First-principles data

With r²SCAN ΔSCF on r²SCAN+rVV10 geometries, we obtain for a surface Hf atom (bonded to 5 O and N; 1.3 Å below the surface's top heavy atom; one of 4 alike) of aminated monoclinic HfO$_2$(001) with 3.8 × 10¹⁴ cm⁻² bridging NH$_2$ and 3.8 × 10¹⁴ cm⁻² bridging OH (remark: its lab check passed, but had no case like this; the surface is metastable, as it has a lower form; its calibration, in a metal, may not carry over; less sure for a transition metal in a compound) a Hf 4f7/2 XPS binding energy on the vacuum scale with single-line experimental calibration of 20.60 eV.